compound	symmetry	system	functional	result
BiInS₃	P2₁/m	substitutional silicon on the bismuth site (Si_{Bi})	the study of a defect (r2SCAN+rVV10, against HSE06's band edges)	formation energy of the defect with the Fermi level at mid-gap, under growth conditions that favour it 0.65 eV
4H-SiC	-	substitutional germanium on the silicon site (Ge_{Si})	the study of a defect (r2SCAN, against HSE06's band edges)	formation energy of the defect with the Fermi level at mid-gap, under growth conditions that favour it 0.84 eV; defect formation energy E_f (most stable site, E_F at mid-gap, growth conditions favoring the defect) 0.84 eV
Sc3RhO6	R-3	interstitial H	the study of a defect (r2SCAN, against HSE06's band edges)	formation energy of the defect with the Fermi level at mid-gap, under growth conditions that favour it 2.02 eV
ScAl₃N₄	Cm	fluorine interstitial defect (Fᵢ)	the study of a defect (r2SCAN, against HSE06's band edges, with one trapped carrier's self-interaction removed)	formation energy of the defect with the Fermi level at mid-gap, under growth conditions that favour it 2.83 eV; formation energy of the interstitial with the Fermi level at midgap, referenced to the pure element -1.74 eV
Lu₂CdO₄	Fd3̄m	vacant oxygen site (Va_{O})	the study of a defect (r2SCAN, against HSE06's band edges)	formation energy of the defect with the Fermi level at mid-gap, under growth conditions that favour it 1.53 eV
imiterite (Ag2HgS2)	P21/c	interstitial H	the study of a defect (r2SCAN, against HSE06's band edges)	formation energy of the defect with the Fermi level at mid-gap, under growth conditions that favour it 0.65 eV
NaB3	P4/mbm	Pd on Na's site	the study of a defect (r2SCAN, against HSE06's band edges)	formation energy of the defect with the Fermi level at mid-gap, under growth conditions that favour it 1.71 eV; defect formation energy E_f (most stable site, E_F at mid-gap, growth conditions favoring the defect) 1.71 eV
Ba₂ZnO₃	C2/c	fluorine interstitial defect (Fᵢ)	the study of a defect (r2SCAN, against HSE06's band edges)	formation energy of the defect with the Fermi level at mid-gap, under growth conditions that favour it 0.62 eV; formation energy of the interstitial with the Fermi level at midgap, referenced to the pure element -3.36 eV
Ga7AlAs8	F-43m	Ge on As's site	the study of a defect (r2SCAN, against HSE06's band edges)	formation energy of the defect with the Fermi level at mid-gap, under growth conditions that favour it 0.17 eV
pyrite-type GeN2	Pa-3	Ti on Ge's site	the study of a defect (r2SCAN, against HSE06's band edges)	formation energy of the defect with the Fermi level at mid-gap, under growth conditions that favour it 1.14 eV
InGa₇Sb₈	F4̄3m	magnesium interstitial defect (Mgᵢ)	the study of a defect (r2SCAN+rVV10, against HSE06's band edges)	formation energy of the defect with the Fermi level at mid-gap, under growth conditions that favour it 1.52 eV; formation energy of the interstitial with the Fermi level at midgap, referenced to the pure element 0.97 eV
HgCdSeS	R3m	interstitial N	the study of a defect (r2SCAN, against HSE06's band edges)	formation energy of the defect with the Fermi level at mid-gap, under growth conditions that favour it 4.25 eV; formation energy of the interstitial with the Fermi level at midgap, referenced to the pure element 3.22 eV
Si(CN₂)₂	Pn3̄m	sulfur interstitial defect (Sᵢ)	the study of a defect (r2SCAN, against HSE06's band edges)	formation energy of the defect with the Fermi level at mid-gap, under growth conditions that favour it 2.14 eV; formation energy of the interstitial with the Fermi level at midgap, referenced to the pure element 2.14 eV
MgB₇	Imma	substitutional silver on the magnesium site (Ag_{Mg})	the study of a defect (r2SCAN, against HSE06's band edges)	formation energy of the defect with the Fermi level at mid-gap, under growth conditions that favour it 1.38 eV
InAl₂As₃	Cc	substitutional lithium on the indium site (Li_{In})	the study of a defect (r2SCAN+rVV10, against HSE06's band edges)	formation energy of the defect with the Fermi level at mid-gap, under growth conditions that favour it 0.97 eV; defect formation energy E_f (most stable site, E_F at mid-gap, growth conditions favoring the defect) 0.97 eV
α-TeO₂	P4₁2₁2	substitutional indium on the tellurium site (In_{Te})	the study of a defect (r2SCAN, against HSE06's band edges)	formation energy of the defect with the Fermi level at mid-gap, under growth conditions that favour it 1.36 eV